First-principles data

[DFT-r2SCAN] YIn₃N₄ (Cm): Eb (hydrogenic donor) = 9.9 meV, aB* of a hydrogen-like donor = 57.5 Å, ε_static (point-charge screening) = 12.7
[DFT-r2SCAN] Sc₂Hf₃N₄ (P3̄m1), dilute-limit Co incorporation: ΔH_sol(Co) = 1.95 eV, enthalpy of solution of Co at saturation = 2.77 eV, volume change per Co solute atom = 12.3 Å^3